{"compound": "L12 MgPt₃", "method": "r2SCAN", "energy below which phonons contribute half of the electrical resistivity at 77 K [meV]": 12}
{"compound": "Zr₃C₂N", "space_group": "P3̄m1", "method": "r2SCAN", "energy below which phonons contribute half of the electrical resistivity at 77 K [meV]": 23}
{"compound": "BaSn", "space_group": "Cmcm", "method": "r2SCAN", "energy below which phonons contribute half of the electrical resistivity at 77 K [meV]": 9.3}
{"compound": "ordered Sc₁.₅In₀.₅N", "space_group": "P6₃/mmc", "method": "r2SCAN", "energy below which phonons contribute half of the electrical resistivity at 77 K [meV]": 11}
{"compound": "TbCuSb₂", "space_group": "P4/nmm", "method": "r2SCAN", "energy below which phonons contribute half of the electrical resistivity at 77 K [meV]": 11}
{"compound": "Zr₂Si", "space_group": "I4/mcm", "method": "r2SCAN", "energy below which phonons contribute half of the electrical resistivity at 77 K [meV]": 20}
{"compound": "MgZrRh₄Zn₂", "space_group": "P4/mmm", "method": "r2SCAN", "energy below which phonons contribute half of the electrical resistivity at 77 K [meV]": 14}
{"compound": "Ba₂Sb", "space_group": "I4/mmm", "method": "r2SCAN", "energy below which phonons contribute half of the electrical resistivity at 77 K [meV]": 5.3}